DFT results

formula  symmetry  case  theory  remark  result
CuLiCO3  P21/c  point defect Zn(Li), defect formation energy minimized over growth conditions  r2SCAN with HSE06 band edges  -  defect formation energy at the valence band maximum (q = +1) 0.43 eV; defect formation energy at the valence band maximum (q = 0) 2.95 eV; defect formation energy at the valence band maximum (q = -1) 4.69 eV; defect formation energy at the valence band maximum (q = -2) 7.54 eV; defect formation energy at the valence band maximum (q = -3) 9.98 eV
Ta4C3N  Pm-3m  -  r²SCAN  -  density of states at the Fermi energy including spin-orbit interaction 0.33 per eV per atom; E_coh with spin-orbit coupling 7.98 eV atom⁻¹
ZnIr3Sc4(0001) surface  R-3m  Zn-terminated, with Sc beneath and, on the other side, Sc-terminated, with Ir and Sc beneath  r²SCAN  -  averaged surface energy E_surf 1.62 J/m^2; isotropic part of the mean tensile surface stress 1.6 N/m
Ga3O3(PO4)  R3m  Zn on Ga's site  r2SCAN with HSE06 band edges  further charges may be stable  no. of unpaired electrons for defect charge 0 1; no. of unpaired electrons for defect charge -1 0.00